Simulation summary

According to HSE06 ΔSCF on r2SCAN geometries, a Zn atom (neighbours O at 1.94, 1.96 and 2.01 Å; H at 1.62 Å; nearest metal Zn at 2.99 Å; 1.62 Å from the defect) at interstitial H (charge -1; as H on metal; nearest metals Zn at 1.6 Å, Zn at 1.8 Å, Ga at 2.6 Å, Zn at 2.7 Å and In at 3.2 Å) in InGaZnO$_{4}$ with an amorphous structure (remark: not checked against measurements; a learned potential made the glass; usually not the lowest form at this charge; without the cell's charged background, about 0.2 eV higher per unit of positive charge) has an E$_{B}$(Zn 2p) − ⟨E$_{B}$(Zn 2p, defect-free film)⟩ of -0.54 eV.